First-principles data

Calculations on bismuth at the arsenic position in gallium(III) arsenide (GaAs) (N_defect = 1E+20 cm-3, zero defect charge) with HSE06 (partly with r2SCAN force constants) + T-matrix and Boltzmann transport (remark: the same calculation in r2SCAN missed its lab check) yield an avg. phonon-defect scattering rate (ΔM only, f = 0.5 THz) of 0.041 ns⁻¹, an avg. phonon-defect scattering rate (ΔM only, f = 1 THz) of 1.0 ns⁻¹, an avg. phonon-defect scattering rate (ΔM only, f = 1.5 THz) of 15 ns⁻¹, an avg. phonon-defect scattering rate (ΔM only, f = 2 THz) of 62 ns⁻¹, an avg. phonon-defect scattering rate (ΔM only, f = 3 THz) of 18 ns⁻¹ and an avg. phonon-defect scattering rate (ΔM only, f = 4 THz) of 15 ns⁻¹.
Calculations on rhodium at the carbon position in 3C-silicon carbide (F-43m) (1×10²⁰ cm⁻³ of defects in the +1 charge state, neglecting phonon-carrier scattering) with HSE06 (partly with r2SCAN force constants) + T-matrix and Boltzmann transport (remark: the same calculation in r2SCAN missed its lab check on dopants that give free carriers; from a small supercell, whose images affect the defect strongly) yield an avg. phonon-defect scattering rate (ΔM only, f = 2 THz) of 0.86 ns⁻¹, an avg. phonon-defect scattering rate (ΔM only, f = 3 THz) of 6.5 ns⁻¹, an avg. phonon-defect scattering rate (ΔM only, f = 4 THz) of 42 ns⁻¹, an avg. phonon-defect scattering rate (ΔM only, f = 6 THz) of 350 ns⁻¹, an avg. phonon-defect scattering rate (ΔM only, f = 8 THz) of 91 ns⁻¹ and an avg. phonon-defect scattering rate (ΔM only, f = 12 THz) of 69 ns⁻¹.
Calculations on substitutional platinum in diamond (carbon) (1 × 10^20 defects per cm^3, each with charge -1 and 3 unpaired electrons, no phonon scattering by free carriers) with PBEsol (partly with r2SCAN force constants) + T-matrix and Boltzmann transport (remark: the same calculation in r2SCAN missed its lab check on dopants that give free carriers; leaves out scattering by the defect's spin or reorientation; from a small supercell, whose images affect the defect strongly) yield an avg. phonon-defect scattering rate (ΔM only, f = 4 THz) of 38 ns⁻¹, an avg. phonon-defect scattering rate (ΔM only, f = 6 THz) of 1500 ns⁻¹, an avg. phonon-defect scattering rate (ΔM only, f = 8 THz) of 190 ns⁻¹, an avg. phonon-defect scattering rate (ΔM only, f = 12 THz) of 69 ns⁻¹, an avg. phonon-defect scattering rate (ΔM only, f = 16 THz) of 54 ns⁻¹ and an avg. phonon-defect scattering rate (ΔM only, f = 24 THz) of 80 ns⁻¹.
With HSE06 (partly with r2SCAN force constants) + T-matrix and Boltzmann transport, we obtain for arsenic at the phosphorus position in gallium(III) phosphide (GaP) (N_defect = 1E+20 cm-3, zero defect charge) (remark: the same calculation in r2SCAN missed its lab check) an avg. phonon-defect scattering rate (ΔM only, f = 0.5 THz) of 0.0036 ns⁻¹, an avg. phonon-defect scattering rate (ΔM only, f = 1 THz) of 0.065 ns⁻¹, an avg. phonon-defect scattering rate (ΔM only, f = 1.5 THz) of 0.43 ns⁻¹, an avg. phonon-defect scattering rate (ΔM only, f = 2 THz) of 2.2 ns⁻¹ and an avg. phonon-defect scattering rate (ΔM only, f = 3 THz) of 15 ns⁻¹.
With HSE06 (partly with r2SCAN force constants) + T-matrix and Boltzmann transport, we obtain for tungsten at the gallium position in monoclinic gallium(III) oxide (octahedral Ga position, defect charge +3, N_defect = 1 x 10^20 cm^-3, carrier scattering of phonons omitted) (remark: the same calculation in r2SCAN missed its lab check on dopants that give free carriers; the change in the bonds probably reaches beyond the atoms calculated; the longest shear waves are probably too slow) an avg. phonon-defect scattering rate (ΔM only, f = 1 THz) of 0.25 ns⁻¹.
Calculations on substitutional platinum in silicon (Si) (1 × 10²⁰ cm⁻³ defects in the +1 charge state, 1 unpaired electron each, excluding scattering by free carriers) with PBEsol (partly with r2SCAN force constants) + T-matrix and Boltzmann transport (remark: the same calculation in r2SCAN missed its lab check on dopants that give free carriers; leaves out scattering by the defect's spin or reorientation; rough, as its electronic state depends on the k-points) yield an avg. phonon-defect scattering rate (ΔM only, f = 1 THz) of 1.7 ns⁻¹, an avg. phonon-defect scattering rate (ΔM only, f = 1.5 THz) of 19 ns⁻¹, an avg. phonon-defect scattering rate (ΔM only, f = 2 THz) of 350 ns⁻¹, an avg. phonon-defect scattering rate (ΔM only, f = 3 THz) of 75 ns⁻¹, an avg. phonon-defect scattering rate (ΔM only, f = 4 THz) of 50 ns⁻¹ and an avg. phonon-defect scattering rate (ΔM only, f = 6 THz) of 60 ns⁻¹.
With HSE06 (partly with r2SCAN force constants) + T-matrix and Boltzmann transport, we obtain for phosphorus at the oxygen position in α-aluminum oxide (R-3c) (1×10²⁰ cm⁻³ of defects in the -1 charge state, neglecting phonon-carrier scattering) (remark: the same calculation in r2SCAN missed its lab check on dopants that give free carriers) an avg. phonon-defect scattering rate (ΔM only, f = 2 THz) of 0.023 ns⁻¹, an avg. phonon-defect scattering rate (ΔM only, f = 3 THz) of 0.12 ns⁻¹, an avg. phonon-defect scattering rate (ΔM only, f = 4 THz) of 0.43 ns⁻¹, an avg. phonon-defect scattering rate (ΔM only, f = 6 THz) of 3.2 ns⁻¹, an avg. phonon-defect scattering rate (ΔM only, f = 8 THz) of 11 ns⁻¹ and an avg. phonon-defect scattering rate (ΔM only, f = 12 THz) of 26 ns⁻¹.
Calculations on C on B's site in cubic BAs (F-43m) (neutral, 1 unpaired electron, 1e20 defects/cm³) with r2SCAN + T-matrix and Boltzmann transport (remark: this method missed its lab check; leaves out scattering by the defect's spin or reorientation; rough, as its electronic state depends on the k-points; sensitive to a small gap between the defect's levels) yield an avg. phonon-defect scattering rate (ΔM only, f = 1.5 THz) of 5.7e-05 ns⁻¹, an avg. phonon-defect scattering rate (ΔM only, f = 2 THz) of 0.00019 ns⁻¹, an avg. phonon-defect scattering rate (ΔM only, f = 3 THz) of 0.0011 ns⁻¹, an avg. phonon-defect scattering rate (ΔM only, f = 4 THz) of 0.0049 ns⁻¹, an avg. phonon-defect scattering rate (ΔM only, f = 6 THz) of 0.015 ns⁻¹ and an avg. phonon-defect scattering rate (ΔM only, f = 8 THz) of 0.0032 ns⁻¹.
With r2SCAN + T-matrix and Boltzmann transport, we obtain for phosphorus at the oxygen position in monoclinic hafnia (P21/c) (P relaxed away from the three-coordinate oxygen site, resembling a vacancy–interstitial complex, +5 charge state, 1×10²⁰ defects per cm³, electron–phonon scattering not included) (remark: this method missed its lab check on dopants that give free carriers; the host's anharmonic force constants fit less well than usual) an avg. phonon-defect scattering rate (ΔM only, f = 1.5 THz) of 0.0093 ns⁻¹, an avg. phonon-defect scattering rate (ΔM only, f = 2 THz) of 0.029 ns⁻¹, an avg. phonon-defect scattering rate (ΔM only, f = 3 THz) of 0.22 ns⁻¹, an avg. phonon-defect scattering rate (ΔM only, f = 4 THz) of 2.1 ns⁻¹, an avg. phonon-defect scattering rate (ΔM only, f = 6 THz) of 14 ns⁻¹ and an avg. phonon-defect scattering rate (ΔM only, f = 8 THz) of 27 ns⁻¹.
Calculations on Zr on In's site in zinc-blende InP (F-43m) (charge +1, no free-carrier scattering, 1e20 defects/cm³) with r2SCAN + T-matrix and Boltzmann transport (remark: this method missed its lab check on dopants that give free carriers) yield an avg. phonon-defect scattering rate (ΔM only, f = 0.5 THz) of 0.0022 ns⁻¹, an avg. phonon-defect scattering rate (ΔM only, f = 1 THz) of 0.047 ns⁻¹, an avg. phonon-defect scattering rate (ΔM only, f = 1.5 THz) of 0.47 ns⁻¹, an avg. phonon-defect scattering rate (ΔM only, f = 2 THz) of 3.9 ns⁻¹ and an avg. phonon-defect scattering rate (ΔM only, f = 3 THz) of 10 ns⁻¹.
Calculations on As on Sb's site in AlSb (F-43m) (neutral, 1e20 defects/cm³) with PBEsol (partly with r2SCAN force constants) + T-matrix and Boltzmann transport (remark: the same calculation in r2SCAN missed its lab check) yield an avg. phonon-defect scattering rate (ΔM only, f = 0.5 THz) of 0.012 ns⁻¹, an avg. phonon-defect scattering rate (ΔM only, f = 1 THz) of 0.24 ns⁻¹, an avg. phonon-defect scattering rate (ΔM only, f = 1.5 THz) of 2.7 ns⁻¹, an avg. phonon-defect scattering rate (ΔM only, f = 2 THz) of 14 ns⁻¹ and an avg. phonon-defect scattering rate (ΔM only, f = 3 THz) of 27 ns⁻¹.
Calculations on platinum at the magnesium position in magnesia (MgO) (1×10²⁰ cm⁻³ of defects in the +2 charge state, neglecting phonon-carrier scattering) with PBEsol (partly with r2SCAN force constants) + T-matrix and Boltzmann transport (remark: the same calculation in r2SCAN missed its lab check on dopants that give free carriers) yield an avg. phonon-defect scattering rate (ΔM only, f = 2 THz) of 14 ns⁻¹, an avg. phonon-defect scattering rate (ΔM only, f = 3 THz) of 600 ns⁻¹, an avg. phonon-defect scattering rate (ΔM only, f = 4 THz) of 150 ns⁻¹, an avg. phonon-defect scattering rate (ΔM only, f = 6 THz) of 44 ns⁻¹, an avg. phonon-defect scattering rate (ΔM only, f = 8 THz) of 25 ns⁻¹ and an avg. phonon-defect scattering rate (ΔM only, f = 12 THz) of 20 ns⁻¹.